Simulation summary

Within HSE06, potassium stannate [Pnma, no. 62] is found to have a theoretical E$_{g}$ (direct) of 3.93 eV and a theoretical band-gap energy (incl. SOC) of 3.94 eV.
Ge$_{4}$H$_{4}$Se [Pm, no. 6] was studied in optB86b-vdW, where its cell volume per atom equals 19.6 Å³/atom.
Within a learned potential, quasi-harmonic to first order, on a structure that the potential relaxed and DFT didn't, CuGa$_{9}$LaRh$_{6}$ [I4mm, no. 107] is found to have a direction-averaged linear CTE at 300 K (MLIP) of 12.6 10⁻⁶/K, an average linear CTE (300–1000 K, MLIP) of 13.0 10⁻⁶/K, a MLIP-predicted mode-averaged Gruneisen parameter at T = 300 K of 2.08, a thermal pressure coefficient at 300 K from a machine-learning potential of 5.44 MPa/K, a MLIP-predicted coefficient of thermal expansion α$_{a}$ at 300 K of 11.2 10⁻⁶/K and a MLIP-predicted axial thermal expansion coefficient α$_{b}$ at 300 K of 11.2 10⁻⁶/K.
TlFeO2 [I-42d] was studied in r2SCAN, where its ΔH$_{f}$ equals -1.32 eV/atom.
PtAu2Al6 [Immm] was studied in r2SCAN, from the optical spectrum, where its intraband plasma energy ħω_p equals 7.60 eV.
Sr$_{2}$GeC$_{3}$H$_{2}$ [R$\bar{3}$m, no. 166] was studied in r2SCAN, where its line resistivity at 8 nm linewidth and 300 K (square cross-section, r2SCAN) equals 46.3 μΩ cm.
Within r2SCAN, Li$_{2}$Mg$_{6}$Si$_{3}$ [Immm, no. 71] is found to have a ΔH$_{f}$ of -0.08 eV/atom.
Ge$_{2}$I$_{2}$Te [P$\bar{3}$m1, no. 164] was studied in r2SCAN, of the electrons alone, where its optical index n equals 3.689 and its birefringence Δn equals 1.271.
zinc-blende gallium phosphide was studied in HSE06, where its theoretical E$_{g}$ (direct) equals 2.90 eV. When it is measured, the smallest direct gap is 2.8 eV.
BeF$_{4}$Sn [P2$_{1}$, no. 4] was studied in r2SCAN, where its mass density equals 3.91 g/cm^3 and its cohesive energy (E$_{coh}$) equals 4.71 eV/atom.
Within HSE06, CrF$_{4}$Li [Cmmm, no. 65] is found to have a maximum local moment m$_{max}$ of 2.40 μ_B, a volume magnetization μ$_{0M}$ of 0.53 T and a FM stabilisation energy against the most favourable competing order of 0.0 meV per magnetic atom.
Within r2SCAN, half-Heusler LiGaSn [F-43m] is found to have a ΔH$_{f}$ of -0.31 eV/atom.